DFT results

HSE06 gives a Li interstitial defect (Li(i)) in ZnO a distance from the Li atom to its nearest neighbour, O (charge +1) of 1.91 Å. HSE06 predicts that a Li interstitial defect (Li(i)) in β-Ga2O3 in C2/m has a distance from the Li atom to its nearest neighbour, O (charge +1) of 1.74 Å. HSE06 gives interstitial Li in alpha-quartz SiO2 in P3221 a distance from the Li atom to its nearest neighbour, O (charge +1) of 1.95 Å and a distance from the Li atom to its nearest neighbour, O (charge 0) of 1.82 Å. HSE06 gives a Li interstitial defect (Li(i)) in zircon (ZrSiO4) a distance from the Li atom to its nearest neighbour, O (charge +1) of 1.82 Å and a distance from the Li atom to its nearest neighbour, O (charge 0) of 1.84 Å. HSE06 predicts that a Li-on-Ga substitution (Li(Ga)) in GaInZnO4 in R3m has a distance from the Li atom to its nearest neighbour, O (charge -1) of 1.87 Å, a displacement of the Li atom from the lattice site (charge -1) of 0.23 Å, a distance from the Li atom to its nearest neighbour, O (charge -2) of 1.99 Å and a displacement of the Li atom from the lattice site (charge -2) of 0.01 Å. DD-RSH-CAM predicts that a Li interstitial defect (Li(i)) in tetragonal rutile SnO2 has a distance from the Li atom to its nearest neighbour, O (charge +1) of 1.84 Å. HSE06 predicts that a Li interstitial defect (Li(i)) in ordered Hf0.5Zr0.5O2 in P-1 (alloy with ordered site occupancies) (remark: this charge state isn't settled) has a distance from the Li atom to its nearest neighbour, O (charge -1) of 1.83 Å. DD-RSH-CAM gives a Li interstitial defect (Li(i)) in C-type La2O3 a distance from the Li atom to its nearest neighbour, O (charge +1) of 1.89 Å and a distance from the Li atom to its nearest neighbour, O (charge 0) of 1.87 Å. r²SCAN gives interstitial Li in ZrO2 in Pca21 (remark: this charge state isn't settled) a distance from the Li atom to its nearest neighbour, O (charge -1) of 1.81 Å. HSE06 gives a Li interstitial defect (Li(i)) in cubic Sc2O3 in Ia-3 (remark: this charge state isn't settled) a distance from the Li atom to its nearest neighbour, O (charge -1) of 2.01 Å, a distance from the Li atom to its nearest neighbour, O (charge -2) of 1.93 Å and a distance from the Li atom to its nearest neighbour, O (charge -3) of 1.90 Å. DD-RSH-CAM predicts that a Li interstitial defect (Li(i)) in MgO has a distance from the Li atom to its nearest neighbour, O (charge +1) of 1.78 Å. HSE06 gives interstitial Li in ceria (CeO2) in Fm-3m (remark: this charge state isn't settled) a distance from the Li atom to its nearest neighbour, O (charge 0) of 2.31 Å.